{"compound": "β-Ga2O3", "space_group": "C2/m", "system": "Ca on Ga's site next to Hf on Ga's site, in its lowest form at each charge", "method": "DD-r2SCAN", "remark": "not checked against measurements", "defect relaxation volume for q = 0 [Å³]": 20.5, "biaxial strain coefficient of the formation energy, (001) plane, tensile strain positive, charge state q = 0 [meV/%]": -366, "slope of defect formation energy vs. axial tensile strain, uniaxial stress in the [100] direction, q = 0 [meV/%]": -78}